DFT results

ωB97X-D3(BJ) gives gaseous NbMe4 (name: tetramethylniobium) a zero-point vibrational energy of 3.725 eV.